According to PBEsol, hcp Ag in P63/mmc ((0001)-plane biaxial strain: +1%, cell clamped out of plane) (remark: doubtful) has an energy relative to the unstrained cell of 2.520 meV/atom.
At the PET-OMat-S (machine-learned potential) level, L12 Cu3Pt (ε_[001] = -1.2%, uniaxial) shows an energy relative to the unstrained cell of 0.545 meV/atom and a uniaxial stress, positive in tension of -1.127 GPa.
According to Stillinger-Weber (force field), 2H-ZnS ((0001) biaxial strain, ε = +2%) has an energy relative to the unstrained cell of 4.538 meV/atom and a mean in-plane stress, positive in tension of 1.875 GPa.
At the Tersoff (force field) level, 2H-SiC in P63mc (-0.5% biaxial strain in the (10-10) plane) shows an energy relative to the unstrained cell of 0.918 meV/atom and a mean in-plane stress, positive in tension of -2.941 GPa.
According to PET-OMAD-S (machine-learned potential), antifluorite Rb2Te in Fm-3m (ε_[001] = -2%, uniaxial) has an energy relative to the unstrained cell of 1.037 meV/atom and a uniaxial stress, positive in tension of -0.326 GPa.
At the GFN1-xTB (tight binding) level, GaAs ((001)-plane biaxial strain: -3%, cell clamped out of plane) shows an energy relative to the unstrained cell of 17.81 meV/atom and a mean in-plane stress, positive in tension of -4.329 GPa.
At the GFN1-xTB (tight binding) level, SnGe in F-43m (-0.8% biaxial strain in the (001) plane) shows an energy relative to the unstrained cell of 0.783 meV/atom and a mean in-plane stress, positive in tension of -0.569 GPa.
At the PBEsol level, CaC2-type SrC2 (ε_[110] = +2%, uniaxial) shows an energy relative to the unstrained cell of 1.868 meV/atom and a uniaxial stress, positive in tension of 1.735 GPa.
According to PET-OMat-S (machine-learned potential), α-LaC2 ((001) biaxial strain, ε = -1.2%) has an energy relative to the unstrained cell of 3.125 meV/atom and a mean in-plane stress, positive in tension of -2.517 GPa.
At the PET-OMAD-S+D3(BJ) (machine-learned potential) level, β-cristobalite SiO2 in I-42d ((001) biaxial strain, ε = +1%) shows an energy relative to the unstrained cell of 0.324 meV/atom and a mean in-plane stress, positive in tension of 0.351 GPa.
At the rigid-ion Morse (force field) level, B1 SrO ((111) biaxial strain, ε = -0.5%) shows an energy relative to the unstrained cell of 0.306 meV/atom and a mean in-plane stress, positive in tension of -0.579 GPa.
According to optB88-vdW, rhombohedral HfSiC2 in R3m (ε_[0001] = -1%, uniaxial) has an energy relative to the unstrained cell of 1.332 meV/atom and a uniaxial stress, positive in tension of -3.239 GPa.
At the PBEsol level, tetragonal ordered Mg0.75Zn0.25O in I4/mmm ((001)-plane biaxial strain: +3.6%, cell clamped out of plane) shows an energy relative to the unstrained cell of 24.38 meV/atom and a mean in-plane stress, positive in tension of 11.07 GPa.
According to r2SCAN, rock-salt LaSb in Fm-3m (-3% biaxial strain in the (001) plane) has an energy relative to the unstrained cell of 32.04 meV/atom and a mean in-plane stress, positive in tension of -5.231 GPa.
According to PBEsol, Ruddlesden-Popper Sr2TiO4 in I4/mmm (-1.5% uniaxial strain along [001]) has an energy relative to the unstrained cell of 2.168 meV/atom and a uniaxial stress, positive in tension of -3.312 GPa.
According to PBEsol, sinoite (Si2N2O) (ε_[010] = +1%, uniaxial) has an energy relative to the unstrained cell of 0.719 meV/atom and a uniaxial stress, positive in tension of 2.125 GPa.
At the r2SCAN level, tetragonal Al2InNAs2 in I-4m2 ((001)-plane biaxial strain: +2%, cell clamped out of plane) shows an energy relative to the unstrained cell of 10.11 meV/atom and a mean in-plane stress, positive in tension of 4.142 GPa.
At the SevenNet-0 (machine-learned potential) level, B11 CuTi ((110) biaxial strain, ε = -1.2%) shows an energy relative to the unstrained cell of 3.321 meV/atom and a mean in-plane stress, positive in tension of -3.151 GPa.
According to rev-vdW-DF2, trigonal Ge5Si in P3m1 ((11-20) biaxial strain, ε = +2.25%) has an energy relative to the unstrained cell of 10.13 meV/atom and a mean in-plane stress, positive in tension of 3.001 GPa.
According to PBE+D3, K2Te in Fm-3m (-1% biaxial strain in the (001) plane) has an energy relative to the unstrained cell of 0.756 meV/atom and a mean in-plane stress, positive in tension of -0.230 GPa.
According to AM05, fluorite CdF2 in Fm-3m (+1.6% biaxial strain in the (001) plane) has an energy relative to the unstrained cell of 4.376 meV/atom and a mean in-plane stress, positive in tension of 2.927 GPa.
According to PBEsol, argutite (GeO2) ((001)-plane biaxial strain: +1.5%, cell clamped out of plane) has an energy relative to the unstrained cell of 5.528 meV/atom and a mean in-plane stress, positive in tension of 6.135 GPa.
At the PET-OMat-S (machine-learned potential) level, K2NiF4-type SnBa2O4 (ε_[001] = -0.8%, uniaxial) shows an energy relative to the unstrained cell of 0.493 meV/atom and a uniaxial stress, positive in tension of -1.165 GPa.
According to PBEsol, zinc-blende AlAs in F-43m (+3% uniaxial strain along [110], other dimensions held) has an energy relative to the unstrained cell of 8.070 meV/atom and a uniaxial stress, positive in tension of 3.712 GPa.
At the PET-OMAD-S (machine-learned potential) level, CsCl-type PdMg in Pm-3m ((001) biaxial strain, ε = -1%) shows an energy relative to the unstrained cell of -0.517 meV/atom and a mean in-plane stress, positive in tension of 0.472 GPa.
At the LAK level, GaSb (ε_[001] = -3%, uniaxial) shows an energy relative to the unstrained cell of 6.149 meV/atom and a uniaxial stress, positive in tension of -1.995 GPa.
At the PET-OMAD-S (machine-learned potential) level, hexagonal ordered Si0.5Sn0.5 in P63mc ((0001) biaxial strain, ε = +1.5%) shows an energy relative to the unstrained cell of 4.429 meV/atom and a mean in-plane stress, positive in tension of 1.749 GPa.
At the PET-OMat-S (machine-learned potential) level, rock-salt SrSe ((001)-plane biaxial strain: -3.6%, cell clamped out of plane) shows an energy relative to the unstrained cell of 30.67 meV/atom and a mean in-plane stress, positive in tension of -4.906 GPa.
At the PET-OMat-S (machine-learned potential) level, Mg2Si in Fm-3m (+1.5% uniaxial strain along [001]) shows an energy relative to the unstrained cell of 1.781 meV/atom and a uniaxial stress, positive in tension of 1.729 GPa.
At the SevenNet-0 (machine-learned potential) level, Hf2Pd in I4/mmm (-1% biaxial strain in the (001) plane) shows an energy relative to the unstrained cell of 1.476 meV/atom and a mean in-plane stress, positive in tension of -1.185 GPa.
At the MACE-MPA-0 (machine-learned potential) level, AlB2-type NbB2 in P6/mmm (+1% uniaxial strain along [0001], other dimensions held) shows an energy relative to the unstrained cell of 1.085 meV/atom and a uniaxial stress, positive in tension of 3.644 GPa.
According to MS2, tetragonal GaBAs2 in P-4m2 ((001) biaxial strain, ε = +1.2%) has an energy relative to the unstrained cell of 2.934 meV/atom and a mean in-plane stress, positive in tension of 2.181 GPa.